With HSE06+D3(BJ), we obtain for rhombohedral VHf2S6 (space group R-3, No. 148) (+3% biaxial (0001) strain at constant perpendicular cell length) a net magnetization of 0.11 μ_B/atom.

With PBEsol, we obtain for orthorhombic Pt5Co6Ir (space group Cmmm, No. 65) a net magnetization of 1.10 μ_B/atom.

Calculations on MnGeO2 (space group Cmc21) (-2% biaxial strain in the (010) plane) with SCAN+rVV10 yield a net magnetization of 0.00 μ_B/atom.

With SCAN+rVV10, we obtain for tetragonal Ni5Fe2W (space group I4/mmm, No. 139) a net magnetization of 0.72 μ_B/atom.